DFT results

MS-PBEl run on MoS5Se3V3 in P3m1, cell parameters taken from W3MoS5Se3 finished: average DOS within approximately ±0.4 eV of the Fermi level = 0.179 states/eV per atom, spin polarization near the Fermi level = -48.59 %, maximum site-projected spin moment = 1.016 μB
rev-vdW-DF2 run on Fe3Zn in Cmmm (remark: doubtful) finished: average DOS within approximately ±0.4 eV of the Fermi level = 1.062 states/eV per atom, spin polarization near the Fermi level = -3.64 %, maximum site-projected spin moment = 1.734 μB
BEEF-vdW run on Cu2O3Sr in Pmmn finished: average DOS within approximately ±0.4 eV of the Fermi level = 0.327 states/eV per atom
rVV10 run on HfTe3 in P21/m finished: average DOS within approximately ±0.4 eV of the Fermi level = 0.360 states/eV per atom
HISS run on Gd3In3Pd2Rh4 in Imm2 finished: average DOS within approximately ±0.4 eV of the Fermi level = 0.423 states/eV per atom, spin polarization near the Fermi level = 3.77 %, maximum site-projected spin moment = 7.126 μB
PBEsol run on HfLu4N6Zr in C2/m finished: average DOS within approximately ±0.4 eV of the Fermi level = 0.174 states/eV per atom, Voigt–Reuss–Hill shear modulus = 168.6 GPa, aggregate Young's modulus Y (VRH) = 401.7 GPa, highest Γ-point phonon frequency of the simulation cell = 578.9 cm^-1, ΔH_mix relative to Lu2HfN3 (P-3m1) and Lu2ZrN3 (P-3m1) = -0.239 meV/atom, isotropic Poisson ratio (VRH) = 0.191
r²SCAN run on MoSn3S6Se2 in C2/m finished: average DOS within approximately ±0.4 eV of the Fermi level = 0.469 states/eV per atom
r²SCAN run on AgCMnSc2 in P4/mmm, [001] axis strained uniaxially by +1.5% finished: average DOS within approximately ±0.4 eV of the Fermi level = 0.483 states/eV per atom, highest Γ-point phonon frequency of the simulation cell = 678.6 cm^-1, maximum site-projected spin moment = 3.173 μB, strain-induced change in total energy = 2.389 meV/atom, axial stress under uniaxial loading (tensile positive) = 3.068 GPa